At the SCAN+rVV10 level, a neutral Sc vacancy defect (VSc) in Sc2Rh6B (Fm-3m) (36-atom host supercell, chemical potentials taken from the elemental phases) (remark: doubtful: it includes the strain energy of another functional's geometry) shows a formation energy of 6.23 eV.